A V atom (in ClH2NOV; bonded to O, N and Cl, and to O of the surface) of the adsorbed product of the step O-VOCl2* + NH3 → O-VOCl(NH2)* + HCl (earlier: VOCl3 binds at O-H and loses Cl as HCl) on α-cristobalite SiO2(101) with 4.9 single silanols per nm² (coverage 0.61 per nm²) was studied in HSE06 ΔSCF on r2SCAN+rVV10 geometries (remark: not checked against measurements; the product may have lower forms; less sure, as electrons probably drifted into a level that the hole pulls down; less sure for a transition metal in a compound), where its V 2p3/2 binding energy shift vs. gaseous VOCl3 (reference V bonded to O and 3 Cl) equals -1.12 eV.